Calculated properties

the (110) Al5Fe4Ir surface [P4/mmm] (8.2 Å thick layer) was studied in hybrid DFT (HSE06), where its density of states within about 0.2 eV of the Fermi energy equals 0.163 states/eV per atom, its spin polarisation near the Fermi level equals 24.70 % and its maximum local spin moment equals 3.011 μB.

Within r2SCAN+SOC, Zr substituting for La (next to 4 Al and 4 Mg) in MgLa3Al2 [P-3m1] (1 in 18) is found to have a substitutional energy of 0.41 eV.